The C interstitial in monoclinic zirconium dioxide (net magnetization 1 μB (q = +3), 0 μB (q = +2), metastable geometry for q = +2) was studied in HISS + one-dimensional multiphonon theory with HSE06 coupling (remark: one charge is never the lowest (negative U); other routes probably dominate; such values missed their lab check badly, and real capture can be far faster), where its electron capture cross section by direct multiphonon emission at 300 K for the defect in charge state +3 equals 3.8e-15 cm².
P on N's site next to interstitial F in wurtzite GaN (space group P63mc) (net spin 1 μB at charge +2 and 0 μB at charge +1, in a metastable form at charge +1) was studied in DD-r2SCAN + one-dimensional multiphonon theory with HSE06 coupling (remark: it has rearranged away from the named sites; one charge is never the lowest (negative U); depends on where the coupling is taken; such values missed their lab check badly, and real capture can be far faster), where its direct nonradiative multiphonon hole capture cross section at T = 300 K, initial charge state +1 equals 5.4e-22 cm².
A Co substitutional on Mg in rock-salt magnesia (net magnetization 2 μB (q = +1), 3 μB (q = 0), metastable geometry for q = +1) was studied in HISS + one-dimensional multiphonon theory with HSE06 coupling (remark: a lower electronic state was found; from an extrapolated curve; other routes probably dominate; such values missed their lab check badly, and real capture can be far faster), where its direct nonradiative multiphonon hole capture cross section at T = 300 K, initial charge state 0 equals 5e-19 cm².
Within HISS + one-dimensional multiphonon theory with HSE06 coupling, a Mn substitutional on B in BN (boron nitride) (space group F4̄3m) (net magnetization 3 μB (q = +1), 4 μB (q = 0), metastable geometry for q = +1) (remark: from an extrapolated curve; such values missed their lab check badly, and real capture can be far faster) is found to have a direct nonradiative multiphonon hole capture cross section at T = 300 K, initial charge state 0 of 4e-18 cm².
An Os substitutional on Al in wurtzite aluminum nitride (spin state with total moment 0 μB for defect charge +1 and 1 μB for defect charge 0) was studied in HSE06 + one-dimensional multiphonon theory (remark: from an extrapolated curve; other routes probably dominate; such values missed their lab check badly, and real capture can be far faster), where its electron capture cross section by direct multiphonon emission at 300 K for the defect in charge state +1 equals 6.8e-20 cm², its electron capture cross section by direct multiphonon emission at 150 K for the defect in charge state +1 equals 4.2e-20 cm², its electron capture cross section by direct multiphonon emission at 450 K for the defect in charge state +1 equals 2.2e-19 cm², its C_n (300 K, direct multiphonon capture, defect charge q = +1 before capture) equals 1.4e-12 cm³/s and its activation energy of the electron capture cross-section near 300 K, charge state +1 equals 0.05 eV.
A Hg substitutional on Ti in tetragonal STO (net magnetization 0 μB (q = 0), 1 μB (q = -1), metastable geometry for q = 0) was studied in r2SCAN + one-dimensional multiphonon theory with HSE06 coupling (remark: one charge is never the lowest (negative U); depends on the cell's size; may include a distortion of the host itself; such values missed their lab check badly, and real capture can be far faster), where its electron capture cross section by direct multiphonon emission at 300 K for the defect in charge state 0 equals 1.3e-16 cm².
A W substitutional on Hf in HfO₂ (hafnia) (space group Pca2₁) (spin state with total moment 1 μB for defect charge +1 and 2 μB for defect charge 0) was studied in DD-r2SCAN + one-dimensional multiphonon theory with HSE06 coupling (remark: other routes probably dominate; such values missed their lab check badly, and real capture can be far faster), where its electron capture cross section by direct multiphonon emission at 300 K for the defect in charge state +1 equals 4.4e-24 cm².
Within HSE06 + one-dimensional multiphonon theory, a N substitutional on O in anatase titania (space group I4₁/amd) (spin state with total moment 0 μB for defect charge +5 and 1 μB for defect charge +4) (remark: it has rearranged away from the named sites; one charge is never the lowest (negative U); from an extrapolated curve; other routes probably dominate; such values missed their lab check badly, and real capture can be far faster) is found to have an electron capture cross section by direct multiphonon emission at 300 K for the defect in charge state +5 of 9.3e-15 cm², an electron capture cross section by direct multiphonon emission at 150 K for the defect in charge state +5 of 2.1e-14 cm², an electron capture cross section by direct multiphonon emission at 450 K for the defect in charge state +5 of 5.5e-15 cm², a C_n (300 K, direct multiphonon capture, defect charge q = +5 before capture) of 1.2e-07 cm³/s and an activation energy of the electron capture cross-section near 300 K, charge state +5 of -0.03 eV.